First-principles data

| Crystal | Space group | Method | Result |
|---|---|---|---|
| Sr3LaCrTc3O12 | P1 | r²SCAN | crystallographic density D$_{x}$ 6.38 g/cc; E$_{hull}$ (compound itself excluded from the hull) 9 meV/atom; cohesive energy 5.89 eV per atom |
| CsRb3S2 | Pmc21 | an optimally tuned hybrid (PBE-based, with a spin-orbit correction) | calculated smallest vertical gap minus fundamental gap at the optimally tuned hybrid level 0.00 eV |
| tetragonal Rh$_{2}$Ru$_{5}$Zr$_{4}$As$_{6}$ | I$\bar{4}$m2 | GGA-PBE | heat of formation -0.71 eV per atom |
| orthorhombic Cr$_{3}$BC | Cmcm | r²SCAN | V/N 9.3 Å³ per atom |